Computed values

Q: What does OFR2 give for B1 gallium antimonide?
A: The volume is 23.0 Å³/atom.

Q: What does PBEsol give for Ir2Pd2CoNi3Si4 (Pmm2)?
A: The volume is 12.2 Å³/atom.